Computed values

Br1 Cl2 Fe1 (space group C2/m) / r²SCAN+rVV10 / enthalpy of formation -0.99 eV per atom
C2 Fe1 Gd1 (space group Amm2) / DFT-r2SCAN / ρ 7.71 g/cm3 / cohesive energy Ec 6.21 eV per atom / N(EF) 0.09 per eV per atom
Cd1 Ti1 (space group P4/mmm) / DFT-r2SCAN / site magnetic moment (max.) 0.98 Bohr magnetons / magnetization 0.38 T / spin polarization ratio at the Fermi energy (absolute value) 28 % / magnetic energy difference ΔE = E_other − EFM (lowest-energy other order) 0.0 meV per magnetic atom
Na5LiO3 (space group C2/m) / DFT-PBE / mean atomic volume 13.6 Å³/atom
Ag2 Br6 Pt1 (space group R-3) / r²SCAN+rVV10 / computed bandgap energy 1.18 eV
Ga1 Lu1 O3 (space group P6_3/mmc) / DD-RSH-CAM with spin-orbit coupling / computed bandgap energy 5.62 eV
Bi1 Na3 O4 (space group C2/c) / DFT-PBE / enthalpy of formation -1.36 eV per atom [measured: Bi1 Na3 O4 (P2/c): formation enthalpy = -291 kcal/mol (298 K)]
Ca1 La1 O6 V2 (space group P-1) / r²SCAN+U / enthalpy of formation -3.11 eV per atom
HfAs2O6F2 (space group P-3), no spin / r²SCAN+rVV10 / enthalpy of formation -2.25 eV per atom
Rb1 Sb1 Se2 (space group P2_1/c) / DFT-HSE06 / computed smallest valence-to-conduction band separation at the same k-point 2.15 eV
Cs3 Ni1 O4 (space group I-42m) / r²SCAN+U / site magnetic moment (max.) 2.09 Bohr magnetons / magnetization 0.00 T / magnetic energy difference ΔE = E_other − EFM (lowest-energy other order) -2.2 meV per magnetic atom
Hf2 O6 Te1 (space group P2_1/c) / DFT-r2SCAN / r2SCAN high-frequency relative permittivity 4.75